Simulation summary

When neutral cobalt on the gallium site (Co_Ga) (9-fold site) in hexagonal Zr3Co2Ga4 (P-6) (simulation box of 27 atoms) is calculated with GGA-PBEsol, the DOS within ~0.4 eV of EF is 0.691 states/eV per atom. We ran r2SCAN+rVV10 on neutral nitrogen on the carbon site (N_C) in trigonal Nb2MoCN2 (P3m1) (simulation box of 24 atoms) and found that its DOS within ~0.4 eV of EF is 0.143 states/eV per atom. When TaMn4Ru (F-43m) is calculated with MN15-L, the DOS within ~0.4 eV of EF is 1.017 states/eV per atom. When tetragonal HfTa4Si3 (I4/mcm) is calculated with optB88-vdW, the DOS within ~0.4 eV of EF is 0.582 states/eV per atom. We ran r²SCAN on a neutral missing gallium atom (V_Ga) (site 4 of 6) in trigonal Ga3AlN3P (P3m1) (simulation box of 48 atoms) and found that its DOS within ~0.4 eV of EF is 0.165 states/eV per atom. We ran HSE on Au3Cu2 (I4/mmm) (remark: doubtful) and found that its DOS within ~0.4 eV of EF is 0.209 states/eV per atom. We ran HSE on trigonal NbTi2Si2C5 (P3m1) and found that its DOS within ~0.4 eV of EF is 0.267 states/eV per atom. We ran r²SCAN on a cobalt substitutional on platinum (Co_Pt) (next to 6 Pt and 6 Rh) in trigonal Rh2Pt7 (P-31m) (1/21 substitution) (remark: doubtful) and found that its DOS within ~0.4 eV of EF is 1.221 states/eV per atom and its net spin magnetisation per cell is 14.12 μB. We ran AM05 on a germanium substitutional on silicon (Ge_Si) in hexagonal YCuSi (P6_3/mmc) (1/8 substitution) and found that its DOS within ~0.4 eV of EF is 0.471 states/eV per atom. We ran LDA on tetragonal Ni23AsSi8 (P4/mmm) and found that its DOS within ~0.4 eV of EF is 0.567 states/eV per atom. We ran r2SCAN+SOC on a neutral Zr vacancy (site 1 of 4) in Zr2B (R3m) (24-atom cell) and found that its DOS within ~0.4 eV of EF is 0.743 states/eV per atom. We ran GGA-PBEsol on a neutral missing tantalum atom (V_Ta) (site 1 of 2) in orthorhombic ZrTa3C4 (Pmmm) (simulation box of 32 atoms) (remark: doubtful) and found that its DOS within ~0.4 eV of EF is 0.262 states/eV per atom. When a neutral hydrogen interstitial defect (H_i) in trigonal VNbCSn (P-3m1) (simulation box of 32 atoms) is calculated with LDA, the DOS within ~0.4 eV of EF is 0.614 states/eV per atom. We ran SG4 on Pb substituting for In (16-fold site) in In6Al7 (R-3m) (1 in 24) (remark: doubtful) and found that its DOS within ~0.4 eV of EF is 0.423 states/eV per atom. When Br substituting for Te (6-fold site) in a sheet of GdTe3 (1 in 24) is calculated with r²SCAN, the DOS within ~0.4 eV of EF is 0.254 states/eV per atom, the net spin magnetisation per cell is 55.74 μB and the largest single-site spin moment (m_max) is 7.081 μB. We ran HSE on a neutral missing iron atom (V_Fe) in triclinic Fe4Pt5Ni4 (P-1) (simulation box of 26 atoms) and found that its DOS within ~0.4 eV of EF is 0.274 states/eV per atom, its electron spin polarization in an energy window around EF is -14.31 %, its net spin magnetisation per cell is 35.45 μB and its largest single-site spin moment (m_max) is 3.639 μB. When an indium substitutional on palladium (In_Pd) in hexagonal Pd2Sn3 (P6_3/mmc) (1/12 substitution) is calculated with vdW-DF-cx, the DOS within ~0.4 eV of EF is 0.392 states/eV per atom. We ran SOGGA on a neutral Ir vacancy (site 3 of 3) in Sc2Ir3Sn2 (R3m) (28-atom cell) and found that its DOS within ~0.4 eV of EF is 0.451 states/eV per atom. We ran r²SCAN on a gold substitutional on indium (Au_In) (11-fold site) in trigonal Pt2In3 (P-3m1) (1/18 substitution) and found that its DOS within ~0.4 eV of EF is 0.242 states/eV per atom. We ran LDA on a cadmium substitutional on gallium (Cd_Ga) in tetragonal Zr5Co2Ga (I4/mcm) (1/4 substitution) and found that its DOS within ~0.4 eV of EF is 1.224 states/eV per atom. When a chlorine substitutional on phosphorus (Cl_P) (6-fold site) in hexagonal TiCo6P4 (P-6m2) (1/12 substitution) is calculated with vdW-DF2, the DOS within ~0.4 eV of EF is 0.878 states/eV per atom. When orthorhombic Co2GaSn3 (Fmm2) is calculated with GGA-PBEsol, the DOS within ~0.4 eV of EF is 0.694 states/eV per atom. We ran vdW-DF2 on a copper substitutional on tantalum (Cu_Ta) in rock-salt TaC (1/16 substitution) and found that its DOS within ~0.4 eV of EF is 0.336 states/eV per atom. When a silver substitutional on titanium (Ag_Ti) in C54-TiSi2 (1/12 substitution) is calculated with r2SCAN-L, the DOS within ~0.4 eV of EF is 0.365 states/eV per atom.